TlBa2BiO6 (Fm-3m)
functional: PBEsol
volume: 15.8 Å³/atom

BeSrF4 (P2_1/c)
functional: r²SCAN
volume: 12.7 Å³/atom

TiScB2C (R3m)
functional: phonons alone in r²SCAN, at 300 K
mean free path of electrons at 300 K in r2SCAN: 10.8 nm

Mg3B4 (Immm)
functional: r²SCAN
volume: 11.1 Å³/atom

PtPdAs4 (P2_1/c)
functional: r²SCAN+rVV10
formation energy: -0.48 eV/atom

YLiSe2 (R3m)
functional: r²SCAN+rVV10
density: 4.32 g/cm³
energy above competing phases: 29 meV/atom
cohesive energy: 4.78 eV/atom

Sc2NS (R-3m)
functional: r²SCAN
density: 3.94 g/cm³
energy above competing phases: 44 meV/atom
cohesive energy: 6.06 eV/atom
states at Fermi level: 0.36 per eV per atom

cubic PdK2Br6
functional: r²SCAN+rVV10
net magnetic moment: 0.00 μB/atom

AlCa3N (P6_3/mmc)
functional: PBE
formation energy: -0.46 eV/atom

In3Zr (Pm-3m)
functional: r²SCAN
net magnetic moment: 0.00 μB/atom

HgNaBS3 (P-6c2)
functional: r²SCAN+rVV10
lowest optical vibration: 34 cm⁻¹
highest vibration at Γ, with the longitudinal shift: 882 cm⁻¹
total width of the hyperbolic ranges: 93 cm⁻¹

ZrK2S3 (Cmcm), no spin
functional: r²SCAN
volume: 29.1 Å³/atom